Compound	Space group	Method	Theoretical minimum direct band gap [eV]	Theoretical fundamental gap including spin–orbit effects [eV]
Sc2Ba3O6	I4/mmm	HSE	3.42	3.42